Calculated properties

Compound & Space group & Method & Result \\
\hline
NiIr2 & P-3m1 & DFT (PBEsol) & theoretical density 18.83 g/cm^3; average distance from each atom to its closest neighbor 2.568 Å; a-axis lattice constant 2.671 Å; unit cell dimension c 6.326 Å; mean distance between the nickel site and the 12 closest atoms 2.619 Å \\
KCaAs & P4/nmm & r2SCAN meta-GGA & theoretical density 2.552 g/cm^3; average distance from each atom to its closest neighbor 3.072 Å; a-axis lattice constant 5.110 Å; unit cell dimension c 7.679 Å; mean distance between the arsenic site and the 5 closest atoms 3.024 Å \\
InAgGe$_{2}$O$_{6}$ & R3 & r2SCAN meta-GGA & theoretical density 7.350 g/cm^3; average distance from each atom to its closest neighbor 1.945 Å; a-axis lattice constant 5.244 Å; unit cell dimension c 13.20 Å; mean distance between the silver site and the 3 closest atoms 2.264 Å \\
ordered MgGe$_{2}$Te$_{1.5}$Se$_{1.5}$ & Cm & DFT (PBEsol) & theoretical density 5.558 g/cm^3; average distance from each atom to its closest neighbor 2.749 Å; a-axis lattice constant 20.91 Å; length of lattice vector b 4.068 Å; unit cell dimension c 7.128 Å; cell angle beta (conventional cell) 109.1 ° \\
LaSc$_{4}$ & I4/m & DFT (PBEsol) & theoretical density 4.144 g/cm^3; average distance from each atom to its closest neighbor 3.255 Å; a-axis lattice constant 7.364 Å; unit cell dimension c 4.709 Å; mean distance between the scandium site and the 10 closest atoms 3.295 Å \\
Au4Zr2Se3S3 & Cm & DFT (PBEsol) & theoretical density 7.419 g/cm^3; average distance from each atom to its closest neighbor 2.410 Å; length of lattice vector b 3.837 Å; unit cell dimension c 8.335 Å; cell angle beta (conventional cell) 103.9 °; mean distance between the gold site and the 7 closest atoms 2.961 Å \\
Ru$_{3}$NbTa & Cmcm & r2SCAN meta-GGA & theoretical density 12.27 g/cm^3; average distance from each atom to its closest neighbor 2.617 Å; a-axis lattice constant 4.485 Å; length of lattice vector b 15.53 Å; unit cell dimension c 4.486 Å; mean Ta–neighbor distance (8 nearest neighbors) 2.683 Å \\
Na$_{2}$CsI$_{3}$ & P$\bar{3}$m1 & HSE06 hybrid DFT & theoretical density 3.744 g/cm^3; average distance from each atom to its closest neighbor 3.388 Å; a-axis lattice constant 4.835 Å; unit cell dimension c 12.26 Å; mean distance between the sodium site and the 6 closest atoms 3.311 Å \\
HgMg$_{6}$S$_{6}$Se & R3m & HSE06 hybrid DFT & theoretical density 3.098 g/cm^3; average distance from each atom to its closest neighbor 2.462 Å; a-axis lattice constant 4.063 Å; unit cell dimension c 69.48 Å; mean distance between the magnesium site and the 4 closest atoms 2.474 Å \\
ScCa$_{2}$S$_{3}$ & P$\bar{3}$m1 & DFT (PBEsol) & theoretical density 3.035 g/cm^3; average distance from each atom to its closest neighbor 2.696 Å; a-axis lattice constant 3.827 Å; unit cell dimension c 9.547 Å; mean distance between the scandium site and the 6 closest atoms 2.634 Å \\
Cd3Be2S4Se & R3m & HSE06 hybrid DFT & theoretical density 4.370 g/cm^3; average distance from each atom to its closest neighbor 2.312 Å; a-axis lattice constant 3.877 Å; unit cell dimension c 49.25 Å; mean distance between the beryllium site and the 4 closest atoms 2.256 Å \\
VCu3 & Pm-3m & r2SCAN meta-GGA & theoretical density 7.966 g/cm^3; average distance from each atom to its closest neighbor 2.611 Å; a-axis lattice constant 3.693 Å; mean distance between the copper site and the 12 closest atoms 2.611 Å \\
ordered CaAuAs$_{0.5}$P$_{0.5}$ & Cm & r2SCAN meta-GGA & theoretical density 7.339 g/cm^3; average distance from each atom to its closest neighbor 2.680 Å; mean As–neighbor distance (3 nearest neighbors) 2.543 Å; mean P–neighbor distance (3 nearest neighbors) 2.411 Å \\
NiMoSi$_{2}$ & Cm & r2SCAN meta-GGA & theoretical density 6.874 g/cm^3; average distance from each atom to its closest neighbor 2.492 Å; a-axis lattice constant 8.917 Å; length of lattice vector b 2.896 Å; unit cell dimension c 4.145 Å; cell angle beta (conventional cell) 107.9 ° \\
Au2Al2Se3S & P1 & r2SCAN meta-GGA & theoretical density 6.968 g/cm^3; average distance from each atom to its closest neighbor 2.405 Å; a-axis lattice constant 3.724 Å; length of lattice vector b 6.391 Å; unit cell dimension c 7.697 Å; mean S–neighbor distance (4 nearest neighbors) 2.426 Å \\
Al$_{8}$CoSc$_{2}$ & P4/mmm & r2SCAN meta-GGA & theoretical density 3.364 g/cm^3; average distance from each atom to its closest neighbor 2.672 Å; a-axis lattice constant 4.093 Å; unit cell dimension c 10.74 Å; mean distance between the scandium site and the 12 closest atoms 2.891 Å \\